Crystal, Space group, Theory, Electron effective mass [electron masses]
ordered BSe0.25S0.75, "R-3m, #166", r²SCAN+rVV10, 0.47
AlScSe3, "Ama2, #40", r2SCAN meta-GGA, 0.95
FeRbS2, "Immm, #71", r²SCAN+rVV10, 6.60
iron mononitride, "F-43m, #216", r2SCAN meta-GGA, 0.97
Cd2CaSb2, "P-3m1, #164", r²SCAN+rVV10, 0.16
Ba3N2H4, "R-3m, #166", r²SCAN+rVV10, 0.99
VCu3Se2S2, "Cmm2, #35", r2SCAN meta-GGA, 2.14
InKCl2, "Cmcm, #63", r²SCAN+rVV10, 0.40